a mean-field microkinetic model on RPBE//rev-vdW-DF2 (worse than guessing on published processes) gives thermal ALD of TiSi2 with TiCl4 precursor followed by SiH2Cl2 co-reactant on TiSi2(021) (C49 phase, Si termination, a < c < b) (doses: 10 Pa for 2 s then 100 Pa for 10 s, with 5 s purges) (remark: this model missed its lab check; saturation is unsure, as dense layers rebuild the surface; no growth of TiSi2; that may be false, as this functional puts deposition too far uphill) a net Si growth per cycle (100 °C) of 0.00 atoms/nm², a net Ti growth per cycle (100 °C) of 0.00 atoms/nm², a net Si growth per cycle (200 °C) of 0.00 atoms/nm², a net Ti growth per cycle (200 °C) of 0.00 atoms/nm², a net Si growth per cycle (300 °C) of 0.00 atoms/nm² and a net Ti growth per cycle (300 °C) of 0.00 atoms/nm².